r2SCAN gives AuPd₂Mg₈ [#12] an elastic constant (C44) of 37.6 GPa, an elastic constant (C55) of 15.5 GPa, an elastic constant (C66) of 28.9 GPa, an elastic constant (C15) of -7.0 GPa, an elastic constant (C25) of -1.7 GPa and an elastic constant (C35) of 2.8 GPa.